Calculated properties

| Crystal | Symmetry | System | Theory | Remark | Average electron effective mass [m_0] |
|---|---|---|---|---|---|
| ordered BaAgCuSe$_{0.5}$S$_{1.5}$ | Cm | - | r²SCAN+SOC | doubtful | 0.51 |
| ZrTeS$_4$ | C2/m | nanosheet, layer count 2 | DFT-LDA | doubtful | 0.19 |
| Ge$_3$As$_2$P | C2/m | - | vdW-DF2 | - | 0.16 |
| ordered Cd$_{0.5}$Zn$_{0.5}$Te$_{0.75}$S$_{0.25}$ | Cm | - | DFT (PBEsol) | doubtful: the gap is so narrow that the bands may be inverted | 0.07 |
| Ag3AsO3 | R3c | - | r2SCAN meta-GGA | - | 1.00 |
| BeSe | P-3m1 | - | rev-vdW-DF2 | - | 0.49 |
| HgGa$_2$Se$_2$ | C2/m | - | DFT (PBEsol) | - | 0.12 |
| Cs$_3$KNa$_2$P$_3$H$_3$ | R3 | - | DFT (PBEsol) | - | 0.31 |
| MgCd3Te2Se2 | Cmm2 | - | LDA (VWN) | - | 0.07 |
| SrMg$_5$P$_4$ | P-3m1 | - | DFT (PBEsol) | - | 0.48 |
| Ti$_2$N$_2$S | Cmc2$_1$ | - | r²SCAN+D3(BJ) | - | 0.95 |
| ordered Zr$_2$FePtSb$_{0.5}$As$_{1.5}$ | C2 | - | DFT (PBEsol) | - | 0.52 |
| ordered Al$_{0.75}$Ga$_{0.25}$As$_{0.75}$Sb$_{0.25}$ | Cm | - | DFT (PBEsol) | - | 0.12 |
| ordered Cs$_{0.5}$Li$_{0.5}$CuBr$_2$ | I222 | - | DFT (PBEsol) | - | 0.55 |
| ZrS$_2$Br$_2$ | P-1 | - | rVV10 | - | 2.64 |
| orthorhombic V$_2$O$_5$ | Pmmn | - | rVV10 | - | 2.73 |